Computed values

| Crystal | Symmetry | Case | Functional | Remark | Result |
|---|---|---|---|---|---|
| AlN$_4$ScY$_2$ | #82 | - | rSCAN | doubtful: it includes the strain energy of another functional's geometry | ΔE$_f$ -1.65 eV atom⁻¹ |
| AgC4N3 | Ima2 | Pt substituting for Ag, 1 in 6 | MACE-MPA-0+D3(BJ) (machine-learned potential) | - | substitution energy E$_{sub}$ 1.39 eV |
| CaCl$_4$Cs$_2$ | #139 | - | GGA-PBEsol | - | cell volume per atom 34.4 Å3/atom |
| Sc2MnRh3 | Cmmm | (100) surface, 4.4 Å film | HSE | - | computed VBM–CBM gap 0.00 eV |
| In$_3$NP$_2$(110) slab | #36 | 7.7 Å film | vdW-DF-C09 | - | electron affinity χ 4.21 eV |
| Au$_2$Ba$_2$Sn | #71 | - | GGA-PBEsol | - | θ$_D$ from elastic constants 159.8 K |
| Hf3ZrN2 | C2/m | neutral N vacancy (next to 5 Hf and 1 Zr), 36-atom cell, from the pure elements | rev-vdW-DF2 | doubtful: it includes the strain energy of another functional's geometry | E$_f$ 4.31 eV |
| β-MoGe2 | I4/mmm | Pb substituting for Mo, 11.1% Pb | DFT-LDA | - | D(E) averaged from about 0.4 eV below to about 0.4 eV above E$_F$ 0.311 states/eV per atom |
| CdHg$_3$STe$_3$ | #25 | silver dopant on a cadmium site, 1 in 4 | MS0 | doubtful: it includes the strain energy of another functional's geometry | substitution energy E$_{sub}$ 1.20 eV |
| IrPt$_3$ | #221 | rhodium dopant on an iridium site, 1 in 8 | HISS | - | D(E) averaged from about 0.4 eV below to about 0.4 eV above E$_F$ 0.929 states/eV per atom |
| P2WO8 | P-3m1 | - | GGA-PBEsol | doubtful: it includes the strain energy of another functional's geometry | ΔE$_f$ -2.04 eV atom⁻¹ |
| B$_4$Co$_4$La(001) slab | #86 | 7.5 Å film | r²SCAN+rVV10 | - | surface energy 2.72 J/m^2 |
| CuRu(11$\bar{2}$0) slab | #187 | 5.2 Å film | SOGGA | - | computed VBM–CBM gap 0.00 eV |
| Br$_6$Li$_2$U | #163 | 2D sheet, 2 layers | LDA+U | not the ground state; doubtful | average electron effective mass 6.97 m0 |
| Mg$_7$Sc | #139 | neutral magnesium vacancy (next to 12 Mg), 72-atom cell | r²SCAN | - | mean radial shift ⟨Δr⟩ of the defect's first neighbours (negative if inward) -0.019 Å; largest atomic shift in the host crystal 0.066 Å |
| AlAsInSb(11$\bar{2}$0) slab | #160 | 6.5 Å film | HISS | - | computed VBM–CBM gap 0.94 eV |
| NTa$_3$Zn$_2$(001) slab | #213 | 5.2 Å film | r²SCAN+rVV10 | - | valence band maximum below the vacuum level 3.97 eV |
| AgAu$_4$Sn | #12 | - | r²SCAN | - | a-axis lattice constant 5.129 Å; cell length b 8.935 Å; cell length c 5.073 Å; density ρ 15.27 g/cm³; avg. NN distance r$_{NN}$ 2.939 Å; Sn–neighbour distance averaged over the 12 closest atoms 2.965 Å |
| Ba3Mg4Zn4 | I-42m | Sr substituting for Ba, 1 in 9 | r²SCAN | - | substitution energy E$_{sub}$ 0.04 eV |
| Al$_3$IrNiRh | #156 | neutral nickel vacancy, 36-atom cell | GGA-PBEsol | - | D(E) averaged from about 0.4 eV below to about 0.4 eV above E$_F$ 0.438 states/eV per atom |
| K2Na2SeTe | P4mm | S substituting for Te, 1 in 8 | r²SCANh | - | computed largest energy gap near the Fermi level 3.021 eV; computed gap between the highest occupied and lowest unoccupied levels 3.021 eV |
| Ba$_3$O$_9$PbZr$_2$ | #164 | - | r²SCAN | doubtful | hole effective mass (harmonic mean over directions) 1.259 m0 |
| AlNb$_3$Ru$_4$ | #123 | neutral niobium-on-aluminum antisite, 32-atom cell | r²SCAN | - | D(E) averaged from about 0.4 eV below to about 0.4 eV above E$_F$ 0.735 states/eV per atom |
| Ge$_2$Mn$_6$P | #189 | neutral manganese-on-germanium antisite, 27-atom cell | r²SCAN | - | D(E) averaged from about 0.4 eV below to about 0.4 eV above E$_F$ 0.435 states/eV per atom; spin polarization near the Fermi level -44.40 %; net magnetic moment of the simulation cell (spin only) 58.93 Bohr magnetons; maximum site-projected spin moment 3.878 Bohr magnetons |